First-principles data

HSE06 run on Al3BSb4 (Amm2) finished: theoretical band gap = 0.41 eV
LDA run on Cd3Mg4S6Se (R3m) finished: theoretical band gap = 1.62 eV
HSE06 run on Nb4Si3GeS4 (I-42m) finished: theoretical band gap = 0.00 eV
r2SCAN run on Au2ZnSiO4 (I-4), on the lattice of Ag2ZnSiO4 finished: theoretical band gap = 0.00 eV
mBEEF run on Rb2Ag2ThO4 (C2/m) finished: theoretical band gap = 2.63 eV
HSE06 run on Ti3WAl4 (C2) finished: theoretical band gap = 0.00 eV
PBEsol run on Al4PAs2Sb (I-42m), ε = +3% along [100], all other strain components zero finished: theoretical band gap = 1.01 eV
rVV10 run on Cd2Sn2S3Te (Amm2), cell parameters taken from Pb2Sn2S3Te finished: theoretical band gap = 0.00 eV
LDA (VWN) run on FeIr2Rh (I-4m2) finished: theoretical band gap = 0.00 eV
HSE06 run on BaAg2InSn (Imm2) finished: theoretical band gap = 0.00 eV
r2SCAN+rVV10 run on LuCd (R-3m) finished: theoretical band gap = 0.00 eV
HSE06 run on Cu2MnZrS4 (Fmm2) finished: theoretical band gap = 2.44 eV
HISS+SOC run on HfTi4S4Se6 (P3m1), -3.6% [1-100] uniaxial strain finished: theoretical band gap = 0.00 eV
HSE12s run on Pt3Ag2Cu (P-3m1), -1% [11-20] uniaxial strain finished: theoretical band gap = 0.00 eV
HISS run on SnS2 (R-3m) finished: theoretical band gap = 2.20 eV [experimental value: SnS2 (P-3m1): band gap 2.21 eV (single crystal, grown by chemical vapor transport)]
PBEsol run on Ga6NP5 (Pmm2) (remark: doubtful: the gap is so narrow that the bands may be crossed or inverted) finished: theoretical band gap = 0.12 eV